Relaxed structures from a DFT study of the ligand transfer F* + SiH4 → H* + SiH3F, which hands H to a top Zn atom (originally bonded to 4 F and 1 O) on fluorinated wurtzite ZnO(10-10), with 11.9 F per nm²

They can include metastable forms and reference structures, such as a clean host or a free molecule. Learned potentials proposed many of the starting structures, and made any amorphous part.

A slab (F32H4O48SiZn64), relaxed in r2SCAN+rVV10 with the first 72 atoms held:
149
Lattice="12.232 0 0 -5.4269 10.9622 0 0 0 27.5" pbc="T T F"
F 7.604 2.604 6
F 3.189 5.344 6
F -1.225 8.085 6
F 6.592 10.825 6
F 5.708 0.108 6.566
F 1.293 2.848 6.566
F 9.11 5.589 6.566
F 4.696 8.329 6.566
Zn 0.763 1.065 7.164
Zn 8.58 3.806 7.164
Zn 4.166 6.546 7.164
Zn -0.249 9.287 7.164
Zn 6.806 1.475 7.353
Zn 2.391 4.216 7.353
Zn -2.023 6.957 7.353
Zn 5.794 9.697 7.353
O 2.419 0.333 7.753
O 10.237 3.073 7.753
O 5.822 5.814 7.753
O 1.407 8.554 7.753
F 8.484 0.379 7.923
F 4.069 3.119 7.923
F -0.345 5.86 7.923
F 7.472 8.6 7.923
O 11.643 0.29 8.563
Zn 10.093 1.431 8.645
O 7.228 3.031 8.563
Zn 5.678 4.171 8.645
O 2.813 5.771 8.563
Zn 1.264 6.912 8.645
O -1.601 8.512 8.563
Zn -3.151 9.652 8.645
Zn 3.641 1.34 8.679
Zn -0.774 4.081 8.679
Zn 7.043 6.822 8.679
Zn 2.629 9.562 8.679
F 5.519 0.695 8.988
F 1.105 3.436 8.988
F 8.922 6.176 8.988
F 4.507 8.917 8.988
Zn 12.2 0.006 10.413
Zn 7.785 2.747 10.413
Zn 3.371 5.487 10.413
Zn -1.044 8.228 10.413
O 9.46 1.704 10.505
O 5.045 4.444 10.505
O 0.63 7.185 10.505
O -3.784 9.925 10.505
O 3.331 1.725 10.573
O -1.083 4.466 10.573
O 6.734 7.206 10.573
O 2.319 9.947 10.573
Zn 6.114 0.017 10.766
Zn 1.699 2.757 10.766
Zn -2.716 5.498 10.766
Zn 5.102 8.238 10.766
Zn 9.171 0.023 11.44
Zn 10.832 2.724 11.447
Zn 4.756 2.763 11.44
Zn 0.342 5.504 11.44
Zn 6.417 5.465 11.447
Zn -4.073 8.244 11.44
Zn 2.002 8.205 11.447
Zn -2.412 10.946 11.447
O 0.27 1.677 11.48
O 6.446 1.766 11.519
O 8.087 4.417 11.48
O 2.031 4.507 11.519
O -2.384 7.247 11.519
O 3.673 7.158 11.48
O -0.742 9.898 11.48
O 5.433 9.988 11.519
O 2.482 0.296 13.342
O 8.661 0.391 13.306
Zn 0.8 1.333 13.348
O 10.306 3.035 13.345
O 4.247 3.13 13.308
Zn 8.614 4.052 13.34
O 5.883 5.774 13.342
O -0.157 5.871 13.317
Zn 4.195 6.802 13.347
O 1.472 8.508 13.348
O 7.662 8.611 13.308
Zn -0.206 9.549 13.344
Zn 6.983 1.41 13.377
Zn 2.567 4.151 13.378
Zn -1.837 6.891 13.375
Zn 5.986 9.63 13.368
Zn 7.328 6.853 14.035
Zn 2.904 9.599 14.043
Zn 3.914 1.379 14.055
Zn -0.505 4.127 14.074
O 5.552 0.34 14.214
O 1.132 3.083 14.218
O 8.957 5.805 14.185
O 4.543 8.564 14.19
O 11.671 0.337 14.322
O 7.265 3.071 14.344
O 2.845 5.814 14.342
O -1.553 8.557 14.329
Zn 9.995 1.369 14.418
Zn 5.585 4.106 14.42
Zn 1.166 6.847 14.45
Zn -3.232 9.586 14.422
F 3.32 2.045 15.837
F 6.734 7.531 15.813
F 2.314 10.257 15.832
F -1.096 4.803 15.858
Zn 1.434 2.714 16.117
Zn 9.242 5.425 16.081
Zn 4.857 8.185 16.075
Zn 0.429 10.913 16.106
Zn 0.074 0.063 16.167
Zn 7.9 2.794 16.201
Zn 3.481 5.523 16.196
Zn -0.932 8.266 16.192
O 9.447 1.646 16.271
O 5.032 4.379 16.27
O 0.625 7.139 16.313
O -3.803 9.895 16.264
F -2.651 7.271 16.694
F 6.292 1.722 16.888
F 1.858 4.485 16.876
F 5.277 9.953 16.872
O 3.68 7.179 17.049
O 0.249 1.689 17.072
O 8.051 4.447 17.077
O -0.782 9.92 17.063
Zn 7.985 8.323 17.439
Zn 9.03 0.081 17.463
Zn 4.618 2.82 17.472
Zn 0.195 5.599 17.56
Zn 2.027 7.905 17.643
Zn -2.446 10.652 17.634
Zn 10.817 2.394 17.662
Zn 6.381 5.17 17.652
F 6.902 6.955 18.249
F 3.525 1.455 18.267
F -0.833 4.134 18.291
F 2.512 9.684 18.267
H -1.282 6.686 18.554
F 9.846 1.187 18.826
F 5.437 3.943 18.822
F -3.345 9.372 18.8
F 1.274 6.594 18.853
Si -1.476 6.952 20.023
H -2.938 6.894 20.243
H -0.925 8.294 20.297
H -0.778 5.894 20.779

A slab (F31HO48Zn64), relaxed in r2SCAN+rVV10 with the first 72 atoms held:
144
Lattice="12.232 0 0 -5.4269 10.9622 0 0 0 27.5" pbc="T T F"
F 7.604 2.604 6
F 3.189 5.344 6
F -1.225 8.085 6
F 6.592 10.825 6
F 5.708 0.108 6.566
F 1.293 2.848 6.566
F 9.11 5.589 6.566
F 4.696 8.329 6.566
Zn 0.763 1.065 7.164
Zn 8.58 3.806 7.164
Zn 4.166 6.546 7.164
Zn -0.249 9.287 7.164
Zn 6.806 1.475 7.353
Zn 2.391 4.216 7.353
Zn -2.023 6.957 7.353
Zn 5.794 9.697 7.353
O 2.419 0.333 7.753
O 10.237 3.073 7.753
O 5.822 5.814 7.753
O 1.407 8.554 7.753
F 8.484 0.379 7.923
F 4.069 3.119 7.923
F -0.345 5.86 7.923
F 7.472 8.6 7.923
O 11.643 0.29 8.563
Zn 10.093 1.431 8.645
O 7.228 3.031 8.563
Zn 5.678 4.171 8.645
O 2.813 5.771 8.563
Zn 1.264 6.912 8.645
O -1.601 8.512 8.563
Zn -3.151 9.652 8.645
Zn 3.641 1.34 8.679
Zn -0.774 4.081 8.679
Zn 7.043 6.822 8.679
Zn 2.629 9.562 8.679
F 5.519 0.695 8.988
F 1.105 3.436 8.988
F 8.922 6.176 8.988
F 4.507 8.917 8.988
Zn 12.2 0.006 10.413
Zn 7.785 2.747 10.413
Zn 3.371 5.487 10.413
Zn -1.044 8.228 10.413
O 9.46 1.704 10.505
O 5.045 4.444 10.505
O 0.63 7.185 10.505
O -3.784 9.925 10.505
O 3.331 1.725 10.573
O -1.083 4.466 10.573
O 6.734 7.206 10.573
O 2.319 9.947 10.573
Zn 6.114 0.017 10.766
Zn 1.699 2.757 10.766
Zn -2.716 5.498 10.766
Zn 5.102 8.238 10.766
Zn 9.171 0.023 11.44
Zn 10.832 2.724 11.447
Zn 4.756 2.763 11.44
Zn 0.342 5.504 11.44
Zn 6.417 5.465 11.447
Zn -4.073 8.244 11.44
Zn 2.002 8.205 11.447
Zn -2.412 10.946 11.447
O 0.27 1.677 11.48
O 6.446 1.766 11.519
O 8.087 4.417 11.48
O 2.031 4.507 11.519
O -2.384 7.247 11.519
O 3.673 7.158 11.48
O -0.742 9.898 11.48
O 5.433 9.988 11.519
O 2.482 0.312 13.338
O 8.595 0.348 13.284
Zn 0.801 1.336 13.344
O 10.253 3.005 13.288
O 4.246 3.152 13.306
Zn 4.236 6.818 13.349
O 1.446 8.511 13.317
O 7.665 8.572 13.32
Zn -0.211 9.574 13.342
Zn 6.964 1.434 13.377
Zn 8.617 4.114 13.379
Zn 2.567 4.17 13.378
O -0.184 5.828 13.353
O 5.937 5.811 13.362
Zn -1.853 6.89 13.39
Zn 5.998 9.607 13.369
Zn -0.544 4.068 14.034
Zn 3.894 1.411 14.068
Zn 7.42 6.813 14.14
Zn 2.873 9.576 14.063
O 5.531 0.364 14.22
O 1.132 3.091 14.202
O 4.535 8.584 14.2
O 11.667 0.339 14.319
Zn 9.961 1.328 14.307
O 7.231 3.108 14.309
O 2.859 5.837 14.333
O -1.577 8.584 14.301
Zn 5.562 4.148 14.427
O 9.061 5.782 14.367
Zn 1.175 6.859 14.402
Zn -3.256 9.605 14.407
F 3.292 2.126 15.836
F 6.732 7.614 15.832
F -1.358 3.901 15.864
F 2.2 10.061 15.879
Zn 5.826 0.003 16.108
O 9.263 1.508 16.116
Zn 1.417 2.816 16.114
Zn 4.858 8.243 16.094
Zn 0.095 0.104 16.164
Zn 7.872 2.852 16.152
Zn 3.448 5.589 16.214
O 0.621 7.3 16.214
Zn -0.973 8.394 16.159
O -3.793 9.947 16.249
O 5.003 4.446 16.28
Zn 9.528 5.428 16.352
F -2.631 7.377 16.786
F 6.266 1.774 16.872
F 1.718 4.634 16.858
F 5.268 10.024 16.9
O 8.061 4.489 17.021
O 3.634 7.261 17.041
O 0.249 1.755 17.081
O -0.813 10.005 17.102
Zn 10.706 2.315 17.249
Zn 8.963 0.115 17.471
Zn 4.616 2.881 17.478
Zn 0.105 5.906 17.517
Zn 7.968 8.392 17.462
Zn 6.417 5.202 17.645
Zn 2.005 8.082 17.567
H -1.328 5.304 17.741
Zn -2.478 10.73 17.669
F 3.484 1.55 18.27
F 6.916 6.987 18.257
F 2.505 9.788 18.367
F 9.741 1.46 18.677
F 5.479 3.975 18.819
F 1.106 6.885 18.81
F -3.508 9.553 18.818

A slab (F32H4O48SiZn64), relaxed in r2SCAN+rVV10 with the first 72 atoms held:
149
Lattice="12.232 0 0 -5.4269 10.9622 0 0 0 27.5" pbc="T T F"
F 7.604 2.604 6
F 3.189 5.344 6
F -1.225 8.085 6
F 6.592 10.825 6
F 5.708 0.108 6.566
F 1.293 2.848 6.566
F 9.11 5.589 6.566
F 4.696 8.329 6.566
Zn 0.763 1.065 7.164
Zn 8.58 3.806 7.164
Zn 4.166 6.546 7.164
Zn -0.249 9.287 7.164
Zn 6.806 1.475 7.353
Zn 2.391 4.216 7.353
Zn -2.023 6.957 7.353
Zn 5.794 9.697 7.353
O 2.419 0.333 7.753
O 10.237 3.073 7.753
O 5.822 5.814 7.753
O 1.407 8.554 7.753
F 8.484 0.379 7.923
F 4.069 3.119 7.923
F -0.345 5.86 7.923
F 7.472 8.6 7.923
O 11.643 0.29 8.563
Zn 10.093 1.431 8.645
O 7.228 3.031 8.563
Zn 5.678 4.171 8.645
O 2.813 5.771 8.563
Zn 1.264 6.912 8.645
O -1.601 8.512 8.563
Zn -3.151 9.652 8.645
Zn 3.641 1.34 8.679
Zn -0.774 4.081 8.679
Zn 7.043 6.822 8.679
Zn 2.629 9.562 8.679
F 5.519 0.695 8.988
F 1.105 3.436 8.988
F 8.922 6.176 8.988
F 4.507 8.917 8.988
Zn 12.2 0.006 10.413
Zn 7.785 2.747 10.413
Zn 3.371 5.487 10.413
Zn -1.044 8.228 10.413
O 9.46 1.704 10.505
O 5.045 4.444 10.505
O 0.63 7.185 10.505
O -3.784 9.925 10.505
O 3.331 1.725 10.573
O -1.083 4.466 10.573
O 6.734 7.206 10.573
O 2.319 9.947 10.573
Zn 6.114 0.017 10.766
Zn 1.699 2.757 10.766
Zn -2.716 5.498 10.766
Zn 5.102 8.238 10.766
Zn 9.171 0.023 11.44
Zn 10.832 2.724 11.447
Zn 4.756 2.763 11.44
Zn 0.342 5.504 11.44
Zn 6.417 5.465 11.447
Zn -4.073 8.244 11.44
Zn 2.002 8.205 11.447
Zn -2.412 10.946 11.447
O 0.27 1.677 11.48
O 6.446 1.766 11.519
O 8.087 4.417 11.48
O 2.031 4.507 11.519
O -2.384 7.247 11.519
O 3.673 7.158 11.48
O -0.742 9.898 11.48
O 5.433 9.988 11.519
O 2.484 0.307 13.341
O 8.668 0.39 13.309
O 10.309 3.035 13.346
O 4.246 3.13 13.31
O 5.876 5.774 13.338
O -0.16 5.862 13.319
Zn 4.189 6.802 13.348
O 1.47 8.504 13.347
O 7.655 8.612 13.305
Zn -0.209 9.544 13.349
Zn 0.796 1.343 13.351
Zn 6.988 1.41 13.377
Zn 2.564 4.15 13.38
Zn 8.627 4.075 13.354
Zn -1.835 6.884 13.362
Zn 5.978 9.632 13.369
Zn 7.317 6.851 14.028
Zn 2.907 9.594 14.032
Zn 3.926 1.377 14.055
Zn -0.516 4.129 14.1
O 5.558 0.333 14.215
O 1.128 3.088 14.23
O 8.956 5.829 14.192
O 4.544 8.561 14.194
O 11.685 0.33 14.335
O 7.271 3.075 14.328
O 2.843 5.813 14.345
O -1.564 8.551 14.324
Zn 10.007 1.364 14.417
Zn 5.593 4.105 14.414
Zn 1.162 6.846 14.448
Zn -3.234 9.595 14.393
F 3.34 2.042 15.843
F 6.724 7.532 15.815
F 2.335 10.238 15.828
F -1.13 4.795 15.883
Zn 1.451 2.703 16.12
Zn 9.294 5.694 16.143
Zn 4.847 8.193 16.086
Zn 0.449 10.881 16.103
Zn 0.093 0.025 16.177
Zn 7.965 2.85 16.168
Zn 3.493 5.529 16.196
Zn -1.047 8.169 16.206
O 9.468 1.654 16.272
O 5.044 4.388 16.269
O 0.583 7.125 16.299
O -3.773 9.858 16.26
H -2.614 7.289 16.598
F 6.345 1.712 16.842
F 1.883 4.473 16.883
F 5.269 9.962 16.87
O 8.105 4.538 16.963
O 3.637 7.198 17.036
O -0.755 9.842 17.026
O 0.285 1.654 17.079
Zn 4.678 2.801 17.448
Zn 8.154 8.207 17.356
Zn 9.023 0.099 17.464
Zn 0.207 5.574 17.534
Zn 6.431 5.164 17.617
Zn 1.977 7.934 17.613
Zn -2.395 10.621 17.613
Zn 10.853 2.384 17.655
F 7.011 6.933 18.237
F 3.614 1.405 18.252
F -0.758 4.105 18.309
F 2.489 9.705 18.264
F -1.475 6.785 18.712
F 9.849 1.203 18.823
F 5.551 3.894 18.793
F 1.197 6.647 18.845
F -3.195 9.242 18.755
H -0.536 8.624 20.128
Si -1.249 7.339 20.243
H -2.6 7.49 20.809
H -0.478 6.314 20.967

A slab (F32H4O48SiZn64), relaxed in r2SCAN+rVV10 with the first 72 atoms held:
149
Lattice="12.232 0 0 -5.4269 10.9622 0 0 0 27.5" pbc="T T F"
F 7.604 2.604 6
F 3.189 5.344 6
F -1.225 8.085 6
F 6.592 10.825 6
F 5.708 0.108 6.566
F 1.293 2.848 6.566
F 9.11 5.589 6.566
F 4.696 8.329 6.566
Zn 0.763 1.065 7.164
Zn 8.58 3.806 7.164
Zn 4.166 6.546 7.164
Zn -0.249 9.287 7.164
Zn 6.806 1.475 7.353
Zn 2.391 4.216 7.353
Zn -2.023 6.957 7.353
Zn 5.794 9.697 7.353
O 2.419 0.333 7.753
O 10.237 3.073 7.753
O 5.822 5.814 7.753
O 1.407 8.554 7.753
F 8.484 0.379 7.923
F 4.069 3.119 7.923
F -0.345 5.86 7.923
F 7.472 8.6 7.923
O 11.643 0.29 8.563
Zn 10.093 1.431 8.645
O 7.228 3.031 8.563
Zn 5.678 4.171 8.645
O 2.813 5.771 8.563
Zn 1.264 6.912 8.645
O -1.601 8.512 8.563
Zn -3.151 9.652 8.645
Zn 3.641 1.34 8.679
Zn -0.774 4.081 8.679
Zn 7.043 6.822 8.679
Zn 2.629 9.562 8.679
F 5.519 0.695 8.988
F 1.105 3.436 8.988
F 8.922 6.176 8.988
F 4.507 8.917 8.988
Zn 12.2 0.006 10.413
Zn 7.785 2.747 10.413
Zn 3.371 5.487 10.413
Zn -1.044 8.228 10.413
O 9.46 1.704 10.505
O 5.045 4.444 10.505
O 0.63 7.185 10.505
O -3.784 9.925 10.505
O 3.331 1.725 10.573
O -1.083 4.466 10.573
O 6.734 7.206 10.573
O 2.319 9.947 10.573
Zn 6.114 0.017 10.766
Zn 1.699 2.757 10.766
Zn -2.716 5.498 10.766
Zn 5.102 8.238 10.766
Zn 9.171 0.023 11.44
Zn 10.832 2.724 11.447
Zn 4.756 2.763 11.44
Zn 0.342 5.504 11.44
Zn 6.417 5.465 11.447
Zn -4.073 8.244 11.44
Zn 2.002 8.205 11.447
Zn -2.412 10.946 11.447
O 0.27 1.677 11.48
O 6.446 1.766 11.519
O 8.087 4.417 11.48
O 2.031 4.507 11.519
O -2.384 7.247 11.519
O 3.673 7.158 11.48
O -0.742 9.898 11.48
O 5.433 9.988 11.519
O 2.49 0.296 13.348
O 8.661 0.393 13.309
O 10.293 3.034 13.34
O 4.255 3.117 13.322
Zn 8.604 4.057 13.347
O 5.888 5.761 13.347
O -0.164 5.868 13.308
Zn 4.213 6.806 13.346
O 1.472 8.532 13.338
O 7.655 8.61 13.307
Zn -0.216 9.563 13.35
Zn 0.807 1.337 13.354
Zn 6.975 1.409 13.382
Zn 2.581 4.143 13.361
Zn -1.839 6.886 13.368
Zn 5.977 9.632 13.377
Zn -0.502 4.112 14.041
Zn 7.322 6.854 14.033
Zn 3.897 1.386 14.106
Zn 2.916 9.6 14.052
O 5.542 0.344 14.232
O 1.14 3.088 14.195
O 8.957 5.817 14.195
O 4.547 8.557 14.215
O 11.685 0.335 14.33
O 7.258 3.072 14.348
O 2.857 5.812 14.312
O -1.561 8.549 14.328
Zn 10.006 1.364 14.416
Zn 1.189 6.853 14.384
Zn -3.237 9.584 14.413
Zn 5.576 4.105 14.451
F -1.111 4.773 15.835
F 6.746 7.512 15.823
F 2.337 10.269 15.84
F 3.289 2.036 15.905
Zn 1.485 2.961 16.144
Zn 9.24 5.446 16.088
Zn 4.855 8.145 16.106
Zn 0.442 10.91 16.119
Zn 0.157 0.107 16.163
Zn 7.905 2.784 16.201
Zn 3.365 5.437 16.199
O 0.646 7.112 16.244
Zn -0.919 8.228 16.165
O 9.466 1.651 16.274
O 4.984 4.378 16.296
O -3.774 9.866 16.27
H 1.796 4.572 16.563
F 5.338 9.935 16.845
F 6.296 1.723 16.877
F -2.555 7.214 16.864
O 0.309 1.791 16.965
O 8.034 4.453 17.046
O 3.644 7.109 17.021
O -0.715 9.852 17.073
Zn 0.344 5.472 17.352
Zn 9.097 0.061 17.451
Zn 4.612 2.813 17.526
Zn 7.998 8.302 17.455
Zn 10.861 2.414 17.612
Zn 6.366 5.168 17.636
Zn 2.008 7.882 17.627
Zn -2.386 10.563 17.645
F 3.696 1.3 18.33
F -0.733 4.156 18.261
F 6.886 6.95 18.253
F 2.6 9.633 18.252
F 2.721 3.721 18.659
F 9.971 1.158 18.796
F 5.555 3.886 18.844
F 1.151 6.543 18.758
F -3.391 9.39 18.821
H 1.308 1.987 19.792
Si 2.216 3.108 20.098
H 3.417 2.69 20.838
H 1.51 4.222 20.756
